Computed values

In experiments on As2Se3 (phase not stated), the electron mass is 0.36 m_e. With r²SCAN, we obtain for As<sub>2</sub>Se<sub>3</sub> in P2<sub>1</sub>/c, monoclinic (remark: doubtful: the k-points may have missed a band edge, or a crossing of bands) a conduction-band effective mass of 0.53 m₀.

As measured, bulk V2O5 (Pmmn) has a band gap of 2.34 eV. Calculations on a 2D form of α-V<sub>2</sub>O<sub>5</sub> (2L) with HSE06 yield a computed E<sub>gap</sub> of 3.3 eV.